First-principles data

[HSE06] indium gallium zinc oxide (R3m), hafnium at the gallium position (HfGa), modeled as ordered, charge state q = +1 (remark: its small supercell probably lowers the symmetry): nearest-neighbor Hf–O distance (3 O atoms) = 1.97 Å, Hf–O bond-stretching force constant (3 nearest O neighbours) = 15.8 eV/Å², 4th to 5th shortest Hf–O interatomic distance = 2.04 Å, Hf–O stretching force constant for the 4th to 5th nearest O atoms = 8.1 eV/Å²
[PBEsol] beta-Ga2O3 (C2/m), Hf on Ga's site, octahedral Ga site, charge +1: 5th to 6th shortest Hf–O interatomic distance = 2.14 Å, Hf–O stretching force constant for the 5th to 6th nearest O atoms = 4.0 eV/Å²
[PBEsol] α-Al2O3 (R-3c), Hf on Al's site, charge +1: nearest-neighbor Hf–O distance (3 O atoms) = 1.97 Å, Hf–O bond-stretching force constant (3 nearest O neighbours) = 15.9 eV/Å², 4th to 6th shortest Hf–O interatomic distance = 2.11 Å, Hf–O stretching force constant for the 4th to 6th nearest O atoms = 5.6 eV/Å²